## Sc3AgRh2Ge3 in Amm2
TM results
remark: doubtful: it includes the strain energy of another functional's geometry
mixing energy relative to ScRhGe and ScAgGe in the P-62m structure: 29.66 meV/atom